Simulation summary

K₂NaAuTe₂ (space group Ibam) / DFT-PBE / B_0 14 GPa